[BLYP] (0 0 1)-oriented S-MgCuAl2 surface, slab thickness = 7.0 Å: near-Fermi-level density of states (DOS, window half-width ≈ 0.2 eV) = 0.407 states/eV per atom